Calculations on orthorhombic Zr6Cr3Ir2Pt (space group Cmmm) with r²SCAN yield a N(E) within ~0.4 eV of EF of 0.653 states/eV per atom, a spin polarisation in the vicinity of the Fermi level of -44.62 %, a highest phonon frequency at q = 0 for the cell used in the calculation of 225.7 1/cm, a largest on-site spin moment of 2.039 μB and an energy of mixing ΔE_mix (reference states: Zr2CrPt and Zr2CrIr, both in space group P4/mmm) of -1.335 meV per atom. With r²SCAN, we obtain for tetragonal FeIr3 (space group P4/mmm) ((001)-plane biaxial strain: +2.25%) a N(E) within ~0.4 eV of EF of 0.933 states/eV per atom, a highest phonon frequency at q = 0 for the cell used in the calculation of 210.1 1/cm, a largest on-site spin moment of 3.280 μB, a strain energy Es of 17.98 meV per atom and an average in-plane normal stress (+ tensile, − compressive) of 9.043 GPa. With GGA-PBEsol, we obtain for monoclinic TaNb3V (space group Cm) a N(E) within ~0.4 eV of EF of 1.427 states/eV per atom, a shear modulus (VRH average) of 35.63 GPa, a Hill Young's modulus EH of 100.5 GPa, a highest phonon frequency at q = 0 for the cell used in the calculation of 204.1 1/cm, an energy of mixing ΔE_mix (reference states: TaNb4 and TaV4, both in space group I4/m) of 33.30 meV per atom and a Poisson's ratio (Voigt–Reuss–Hill average) of 0.411. Calculations on monoclinic TaNbAu10 (space group C2/m) with OFR2 yield a N(E) within ~0.4 eV of EF of 0.688 states/eV per atom.